First-principles data

crystal & symmetry & system & theory & remark & result & experimental value \\
\hline
GaAl6P4As3 & R3m, no. 160 & neutral gallium-on-phosphorus antisite (Ga_P) (site 4 of 4), 42-atom cell & PBEsol & doubtful: the moment doesn't fit the electron count, so bands are partly filled on this k-mesh & M_tot per cell 1.75 Bohr magnetons; largest single-site spin moment (m_max) 0.274 Bohr magnetons & - \\
Nb2Cu & P4/nmm & - & r2SCAN+SOC & - & DOS near E_F (about ±0.2 eV) 0.715 states/eV per atom & - \\
Pt3Si(100) surface & Pnma, no. 62 & 5.5 Å film & HSEsol & - & calculated bandgap 0.00 eV & - \\
sulphotsumoite (Bi3Te2S) & - & zinc replacing bismuth (Zn_Bi) (next to 3 S), 1 in 18 & optB88-vdW & doubtful: it includes the strain energy of another functional's geometry & substitution energy 0.12 eV & - \\
beta-cristobalite SiO2 & I-42d, no. 122 & - & mBJ & - & energy at which optical absorption first reaches 10 per micrometre 10.73 eV; R at 589 nm 2.277 %; 589 nm refractive index 1.355; k (589 nm) 0.000; 193 nm refractive index 1.408; k (193 nm) 0.000 & SiO2 (amorphous): refractive index 1.46 (glass) \\
MgCd2Hg2Te5 & Cm, no. 8 & neutral mercury interstitial (Hg_i), 30-atom cell, from the pure elements & AM05 & doubtful: it includes the strain energy of another functional's geometry & E_f 1.09 eV & - \\
SnGePb5Si & P222, no. 16 & - & WC & - & DOS near E_F (about ±0.4 eV) 0.250 states/eV per atom & - \\
GaAl6P6As & R3m, no. 160 & neutral phosphorus vacancy (V_P) (site 2 of 6), 42-atom cell & optB86b-vdW & - & calculated highest occupied to lowest unoccupied eigenvalue gap 0.000 eV & - \\
post-perovskite CaIrO3 & - & - & r²SCAN & - & DOS spin polarization near E_F -57.81 % & - \\
MoIr2 & - & (001) film, about 11 Å thick ({0001} on the underlying hexagonal axes) & TM & - & vacuum work function 5.06 eV & - \\
BaBi2O4 & R-3m, no. 166 & 2D form, 2 layers & SevenNet-0+D3(BJ) (machine-learned potential) & - & energy of cleavage 0.39 J/m² & - \\
Hf3Si & Pm-3n, no. 223 & tantalum replacing hafnium (Ta_Hf), 1 in 24 & rev-vdW-DF2 & - & DOS near E_F (about ±0.4 eV) 1.076 states/eV per atom & - \\
Sc4NiIn3 & P4/mmm & neutral Sc vacancy (13-fold site), 32-atom cell & r2SCAN+rVV10 & doubtful & M_tot per cell 3.422 Bohr magnetons & - \\
Zr2Ni3 & Cmce, no. 64 & - & r²SCAN & - & DOS near E_F (about ±0.4 eV) 0.950 states/eV per atom & - \\
Sn3GeSi2 & Cm & (010) surface, 8.5 Å film, hydrogen-capped & rMS-RPBEl & doubtful: it includes the strain energy of another functional's geometry & excess energy per unit surface area vs. the bulk and free H2 molecules 0.241 J/m² & - \\
Sr2HFCl2 & P-4m2, no. 115 & - & HSE06 & - & calculated largest energy gap near the Fermi level 5.592 eV; calculated highest occupied to lowest unoccupied eigenvalue gap 5.592 eV & - \\
Ti2W & P-3m1, no. 164 & tantalum replacing titanium (Ta_Ti), 1 in 36 & HSE06 & doubtful: the cell isn't fully relaxed & substitution energy -0.29 eV & - \\
Cd3SeTe2 & P-4m2, no. 115 & antimony replacing tellurium (Sb_Te) (site 2 of 3), 1 in 8 & HSE06 & - & substitution energy 1.96 eV & - \\
Na2AgAuPb2Se4 & P-1, no. 2 & - & BEEF-vdW & - & average volume per atom 29.0 Å3/atom & - \\
ScZr2N3 & - & (10-10)-oriented film, about 11 Å thick ({211} on the underlying cubic axes), with P for the outermost N & r²SCAN & - & vacuum work function 4.18 eV & - \\
RbKAuSb & P21/m, no. 11 & neutral gold-on-potassium antisite (Au_K), 32-atom cell & r²SCAN & - & calculated largest energy gap near the Fermi level 1.194 eV; calculated highest occupied to lowest unoccupied eigenvalue gap 1.194 eV & - \\
TiPt4Pd3Si8 & Pm, no. 6 & - & LAK & - & DOS near E_F (about ±0.4 eV) 0.346 states/eV per atom & - \\
In3Al3P5Sb & Cm, no. 8 & neutral phosphorus vacancy (V_P) (site 1 of 5), 36-atom cell, from the pure elements & PBEsol & - & E_f 3.66 eV & - \\
HfSe2I2 & P-1, no. 2 & - & r2SCAN+D3(BJ) & - & electron effective mass 1.51 m_0 & - \\